Calculated properties

Compound & Space group & Case & Theory & Remark & Result \\
\hline
wurtzite-structure GaN containing 4.17 at.% beryllium and 4.17 at.% silicon relative to total cations & - & stress-free, Ga44Be2Si2N48 SQS supercell, one configuration & PBEsol & not checked against measurements & static dielectric constant perpendicular to c at fixed strain 10.14; c-axis static dielectric constant, strain-clamped 11.23 \\
diffusion of the pair of substitutional Ti and a vacancy on Ni sites in bulk MnP-type NiSi & - & - & r2SCAN & not checked against measurements & activation barrier for migration 2.25 eV \\
triclinic ordered GeSe0.25S0.75 & No. 2 & Te_S, ordered alloy, Wyckoff position 2i, coordinated by 3 Ge at an average distance of 2.43 Å & r²SCAN+rVV10 & - & Bader charge on Te for defect charge state q = 0 -0.39 e \\
cubic nickel & No. 225 & substrate-free layer, 1 nm thick, parallel to the (111) plane, number of atomic layers N = 5 & PBEsol & not checked against measurements & per-atom excess energy E_exc vs. bulk (0 K) 0.297 eV atom⁻¹; excess energy per unit nominal surface area at 0 K 2.29 J/m^2 \\
amorphous indium zinc oxide with an atomic In:Zn ratio of 1:3 & - & O atom (bonded to 1 In and 2 Zn; to 1 In and 3 Zn without the defect; 2.97 Å from the defect) at interstitial H (charge -1; as H on metal; nearest metals Zn at 1.6 Å, Zn at 1.7 Å, Zn at 2.0 Å, Zn at 2.6 Å and Zn at 3.4 Å) & r2SCAN & such values missed their lab check; a learned potential made the glass; usually not the lowest form at this charge; the sign means little, as η is near 1 & ¹⁷O C_Q -2.41 MHz; η (EFG) 0.92 \\
h-boron nitride & No. 194 & O_N-O_N, at the measured lattice, charge 0, atom: O with 2 B at 1.36 to 1.40 Å, part of the defect & r2SCAN & - & net Bader charge on O in the ground state -1.59 e \\
free-standing (112) slab of tetragonal (P42/nmc) Hf0.5Zr0.5O2 with 8 cation layers & - & indices defined for lattice constants 3.6, 3.6, 5.2 Å, hafnium and zirconium occupying alternate planes, double-sided adsorption with 5 H2O per side in a 37 Å² cell & r²SCAN on r²SCAN+rVV10 geometries & the same calculation in r2SCAN+rVV10 missed its lab check; it may have no barrier to the lower form; rough, as the bare film leaves this phase; only metastable & total-energy change on adsorption per H2O added to the pristine slab (negative if stabilizing) -1.075 eV \\
germanium & No. 227 & ordered substitutional alloy with O occupying 1/16 of the Ge sites, charge-neutral Ge15O supercell, space group Imm2, sheared along [11-2] on the (111) plane, all other stresses zero & r2SCAN & not checked against measurements; the cell distorts with no load, and only one orientation of that was followed; earlier instabilities weren't tested & ideal shear strength (first maximum of the true stress) 4.56 GPa; engineering shear strain at peak shear stress 24.5 %; Δτ_ideal/τ_ideal(pure host) -26.3 % \\
α-gallium sesquioxide & No. 167 & As_O, 1×10²⁰ cm⁻³ defects in the +5 charge state, As displaced on relaxation into an interstitial–vacancy-like pair, without phonon–carrier scattering & HSE06 (partly with r²SCAN force constants) + T-matrix and Boltzmann transport & the same calculation in r2SCAN missed its lab check on dopants that give free carriers; rough, as a distortion around the defect is nearly unstable & avg. phonon-defect scattering rate (ΔM only, f = 1.5 THz) 0.18 ns⁻¹; avg. phonon-defect scattering rate (ΔM only, f = 2 THz) 0.62 ns⁻¹; avg. phonon-defect scattering rate (ΔM only, f = 3 THz) 4.1 ns⁻¹; avg. phonon-defect scattering rate (ΔM only, f = 4 THz) 9.6 ns⁻¹; avg. phonon-defect scattering rate (ΔM only, f = 6 THz) 16 ns⁻¹; avg. phonon-defect scattering rate (ΔM only, f = 8 THz) 18 ns⁻¹ \\
amorphous indium gallium oxide with an atomic In:Ga ratio of 1:2 & - & O atom (neighbours Ga at 1.88 Å (which has 4 O), Ga at 2.01 Å (5 O), In at 2.16 Å (5 O), In at 2.45 Å (5 O); 1.63 Å from the defect) at an O vacancy (charge +2; the missing O was bonded to 2 In and 1 Ga; nearest metals In at 2.1 Å, Ga at 2.2 Å, In at 2.5 Å, In at 2.9 Å and In at 3.1 Å) & r²SCAN ΔSCF & not checked against measurements; a learned potential made the glass; includes a lasting rearrangement of the glass; without the cell's charged background, about 0.2 eV higher per unit of positive charge & O 1s BE shift vs. mean O BE of the defect-free film 0.52 eV \\
beta-Si3N4 & P63/m & Ti on Si's site next to interstitial H, net spin 1 μB at charge 0 and 0 μB at charge -1, in a metastable form at charge 0 & HSE06 & a lower electronic state was found; one vibration describes it poorly; such barriers missed their lab check, and real ones can be far lower & classical barrier for electron capture at charge state 0 (configuration-coordinate diagram) 0.03 eV \\
amorphous indium zinc oxide with an atomic In:Zn ratio of 1:5 & - & O atom (bonded to 1 In and 3 Zn; 2.98 Å from the defect) at an O vacancy holding one H (charge +1; as H on metal; the missing O was bonded to 2 In and 2 Zn; nearest metals Zn at 1.9 Å, In at 2.2 Å, In at 2.4 Å, Zn at 2.7 Å and Zn at 3.6 Å) & r2SCAN & not checked against measurements; a learned potential made the glass; without the cell's charged background, about 0.2 eV higher per unit of positive charge; with the core hole its sign may differ & ΔE_B(O 1s, initial state) with respect to the pristine-film O average 0.03 eV; initial-state ΔBE(O 1s) vs. the same atom without the defect 0.25 eV \\
rhombohedral barium metatitanate & No. 160 & Co_i & r²SCAN with HSE06 band edges & a lower state may be missing; such peaks were too low in GaN & emission maximum assuming radiative electron capture by a center of charge +3 1.37 eV \\
alpha-Al2O3 & R-3c & N on O's site next to a vacancy of O, net spin 0 μB at charge +1 and 1 μB at charge 0 & HSE06 + one-dimensional multiphonon theory & from an extrapolated curve; other routes probably dominate; such values missed their lab check badly, and real capture can be far faster & direct MPE electron capture cross section at room temperature (initial charge +1) 4.7e-21 cm²; direct MPE electron capture cross section at 150 K (initial charge +1) 2.1e-21 cm²; direct MPE electron capture cross section at 450 K (initial charge +1) 2.5e-20 cm²; electron capture coefficient C_n at room temperature by direct multiphonon capture, initial charge state +1 8.9e-14 cm³/s; local Arrhenius activation energy of the electron-capture cross-section σ_n at about 300 K, trap charge +1 before capture 0.08 eV \\
one boron atom introduced into the amorphous Ti35Al15N50 structure & - & average of cells, highest saddle of the minimax percolating path & r2SCAN & a learned potential made the glass & shortest B–host distance 1.39 angstrom; coordination number of B 4.7 \\
reaction Ni(dmap)2* → Ni(CH3N(CH3)CH2C(CH3)O)(dmap)* + H* on Al-terminated Ni2Al3(10-11) & - & dmap: 1-dimethylamino-2-propoxide & harmonic transition-state theory on optB88-vdW//rev-vdW-DF2 & the same calculation in rev-vdW-DF2 missed its lab check on barriers; a bond is so stretched that an adsorbate may be little more than its pieces & lg(k_rev/s⁻¹) at 300 °C, site-normalised, unit coverages 2.7 \\